Computed values

Calculations on the reaction [C11H19O2]* + MoCl5 → Cl* + [C11H19O2]MoCl4 at a full inhibitor layer of 2,2,6,6-tetramethyl-3,5-heptanedione (enol) (bound by Hthd + NH2* → C11H19O2* + NH3; 1.7 per nm²), less one molecule per cell, on amorphous Si3N4 film surface with NH2 and NH site densities of 4.3 and 4.3 nm⁻², respectively (1.16 nm² cell) with optB88-vdW//r2SCAN+rVV10 (remark: not checked against measurements; its edge-sharing tetrahedra may be unusually reactive; its electronic state is in doubt; one patch of a glass that a learned potential made; the reference layer relaxed to a lower form; the slab has a lower form) yield a reaction energy with the products still adsorbed, referenced to the separated reactants of -0.49 eV.
With r2SCAN+rVV10//rev-vdW-DF2, we obtain for CCHCHCHC* → CHCHC* + CHC* on Al-terminated Al3Ta(110) (remark: not checked against measurements) a reaction energy relative to isolated adsorbed species, without coadsorbate interactions of 0.50 eV.
With rev-vdW-DF2, we obtain for the surface reaction N(CH3)3(ads) + O(ads) → CH3N(CH2)CH3(ads) + OH(ads) on W(110) (remark: not checked against measurements) a reaction energy relative to isolated adsorbed species, without coadsorbate interactions of 0.44 eV.
Calculations on the reaction iPr-amd* → CH3CH(CH3)NC(CH3)NC(CH3)CH3* + H* on Ni-terminated δ-Ni2Si(100) (axes b < a < c) (iPr-amd: N,N'-diisopropylacetamidinate) with rev-vdW-DF2 (remark: not checked against measurements) yield a reaction energy relative to isolated adsorbed species, without coadsorbate interactions of 0.19 eV.
Calculations on the reaction cyclo[CH(SiI2)CHCHCHCH]* → cyclo[CH(SiI)CHCHCHCH]* + I* on Si-terminated CoSi2(111) with RPBE//rev-vdW-DF2 (remark: not checked against measurements) yield a reaction energy relative to isolated adsorbed species, without coadsorbate interactions of -0.51 eV.
Calculations on the reaction Al(dmap)(CH3)* → Al(CH3)* + dmap* on Al-terminated θ-CuAl2(001) (dmap: 1-dimethylamino-2-propoxide) with optB88-vdW//rev-vdW-DF2 (remark: this method puts whole depositions too far uphill) yield a reaction energy relative to isolated adsorbed species, without coadsorbate interactions of 0.31 eV.
Calculations on the reaction Rh(EtCp)(cod)* → Rh(cod)* + (EtCp)* on Rh(211) (cod: 1,5-cyclooctadiene) with rev-vdW-DF2 (remark: this method puts whole depositions too far uphill) yield a reaction energy relative to isolated adsorbed species, without coadsorbate interactions of -1.69 eV.
Calculations on the reaction O-[C3H9Si]* + Hf(OiPr)4 → O-Hf(OiPr)3* + [C3H9Si]OiPr (Hf(OiPr)4 = tetraisopropoxohafnium) at a full inhibitor layer of (dimethylamino)trimethylsilane (bound by SiMe3(NMe2) + H* → SiC3H9* + C2H7N; 2.8 per nm²), less one molecule per cell, on OH-terminated amorphous SiO2 (4.1 OH nm⁻²) (1.45 nm² cell) with HSE06-D3(BJ)//r2SCAN+rVV10 (remark: not checked against measurements; one patch of a glass that a learned potential made; the slab has a lower form) yield a reaction energy with the products still adsorbed, referenced to the separated reactants of -0.69 eV and an overall energy change of reaction from isolated reactants to isolated products of -0.65 eV.
With RPBE//rev-vdW-DF2, we obtain for the surface reaction NH3* + Cl* ⟶ NH2* + HCl* on the Ni/Si-terminated NiSi(111) slab (remark: not checked against measurements) a reaction energy relative to isolated adsorbed species, without coadsorbate interactions of 1.33 eV.
Calculations on the reaction O-H* + HfCl4 → O-HfCl3* + HCl at a full inhibitor layer of acetylacetone (enol) (bound by Hacac + OH* → C5H7O2* + H2O; 3.0 per nm²), less one molecule per cell, on hydroxylated m-ZrO2(-111) surface (4.5 bridging OH/nm²) (1.33 nm² cell) with rev-vdW-DF2//r2SCAN+rVV10 (remark: not checked against measurements; the reference layer relaxed to a lower form) yield an overall energy change of reaction from isolated reactants to isolated products of -0.88 eV.
Calculations on the reaction Al(Me-amd)* → Al* + Me-amd* on Ir(111) (Me-amd: N,N'-dimethylacetamidinate) with RPBE//rev-vdW-DF2 (remark: this method puts whole depositions too far uphill) yield a reaction energy relative to isolated adsorbed species, without coadsorbate interactions of 1.28 eV.
With r2SCAN+rVV10//rev-vdW-DF2, we obtain for CH3NH(ads) → CH2NH(ads) + H(ads) on the Mo(110) surface (remark: not checked against measurements) a reaction energy relative to isolated adsorbed species, without coadsorbate interactions of -0.74 eV.